Calculated properties

- Heusler VFe2Si, under 7.5 GPa pressure: DFT (LDA) frequency of the lowest Γ-point optical mode (negative values denote imaginary frequencies) 268.9 cm^-1
- orthorhombic TeSe3O8 (Ama2, no. 40), -2% uniaxial strain parallel to [010]: r²SCAN+D3(BJ) frequency of the lowest Γ-point optical mode (negative values denote imaginary frequencies) 33.52 cm^-1
- tetragonal La2Mn2O3Te2 (I4/mmm, no. 139), (100)-plane biaxial strain: -1.6%: DFT-r2SCAN frequency of the lowest Γ-point optical mode (negative values denote imaginary frequencies) 62.70 cm^-1
- tetragonal scandium hafnium tin carbide Sc2HfSnC (P4/mmm, no. 123): PET-OMAD-S (machine-learned potential) frequency of the lowest Γ-point optical mode (negative values denote imaginary frequencies) 124.8 cm^-1
- rhombohedral scandium zirconium nitride ScZrN2 (R-3m, no. 166): DFT-r2SCAN frequency of the lowest Γ-point optical mode (negative values denote imaginary frequencies) 199.1 cm^-1, phonon contribution to the basal-plane electrical resistivity at 300 K 13.03 uOhm cm, c-axis ρ_e-ph at 300 K 14.06 uOhm cm, λ_e-ph 0.508, 300 K electron mean free path 8.075 nm
- trigonal ordered In0.25Ga0.5Al0.25Sb (P3m1, no. 156): DFT-HSE06 frequency of the lowest Γ-point optical mode (negative values denote imaginary frequencies) 33.85 cm^-1
- tetragonal Ca10CuAg intermetallic (I4/mmm, no. 139), (110) plane strained biaxially by +2.4%, remaining dimensions unchanged: DFT-r2SCAN frequency of the lowest Γ-point optical mode (negative values denote imaginary frequencies) 44.47 cm^-1
- trigonal CsNaSeF6 (P312, no. 149), (0001)-plane biaxial strain: +1%: DFT-PBEsol frequency of the lowest Γ-point optical mode (negative values denote imaginary frequencies) 48.57 cm^-1, direction-averaged optical dielectric constant 2.136, polarization-averaged long-wavelength refractive index 1.461, signed birefringence (n_ε − n_ω) -0.006
- cubic titanium nickel silicide TiNi2Si (Fm-3m, no. 225): DFT-HSE06 frequency of the lowest Γ-point optical mode (negative values denote imaginary frequencies) 123.5 cm^-1
- Sc2HgIn (Fm-3m): AM05 frequency of the lowest Γ-point optical mode (negative values denote imaginary frequencies) 89.53 cm^-1
- tetragonal WPd3 intermetallic (I4/mmm, no. 139), +2% uniaxial strain parallel to [110]: PET-OMAD-S (machine-learned potential) frequency of the lowest Γ-point optical mode (negative values denote imaginary frequencies) 115.3 cm^-1
- rhombohedral InSiP (R3m, no. 160): PET-MAD-S 1.6 (machine-learned potential) frequency of the lowest Γ-point optical mode (negative values denote imaginary frequencies) 49.62 cm^-1, direction-averaged lattice contribution to the thermal conductivity at 300 K 34.31 W/(m K), in-plane (⊥ c) lattice thermal conductivity at 300 K 38.40 W/(m K), c-axis lattice thermal conductivity at 300 K 26.13 W/(m K), mean phonon thermal conductivity κ_ph at 300 K, excluding phonon-isotope scattering 34.81 W/(m K)